Calculated properties

r²SCAN predicts that an In atom (neighbours O at 2.08, 2.09, 2.10, 2.11 and 2.23 Å; nearest metal Zn at 3.12 Å; 4.37 Å from the defect) at an O vacancy holding one H (charge 0; as H on metal; the missing O was bonded to 3 In and 1 Ga; nearest metals Ga at 1.9 Å, In at 2.6 Å, In at 2.6 Å, In at 3.2 Å and Ga at 3.2 Å) in amorphous InGaZnO4 of low density (5.53 g/cm³) (remark: not checked against measurements; a learned potential made the glass; this method's Ga and In couplings were 30 to 70% too small in two measured radicals; the isotropic part lacks core polarization; this form is never the stable one in HSE06) has a ¹¹⁵In hyperfine tensor average (A_xx + A_yy + A_zz)/3 of 26.6 MHz, a principal value of A(¹¹⁵In) with the smallest magnitude of 24.9 MHz, a ¹¹⁵In A-tensor principal value (middle by absolute value) of 25.1 MHz and a ¹¹⁵In hyperfine interaction along the principal axis of strongest coupling of 29.7 MHz.